Computed values

compound & space group & system & theory & remark & electronic density of states near the Fermi level (within about 0.4 eV) [states/eV per atom] \\
\hline
ordered HfSi0.875Ge0.125 & Fmmm, No. 69 & cell parameters taken from Ti8Si7Ge & DFT (r2SCAN) & - & 0.340 \\
NbTi5O12 & C2/m, No. 12 & - & rVV10 & doubtful: the average over energy may be far from the value at the Fermi level itself, and can even change the other way & 0.277 \\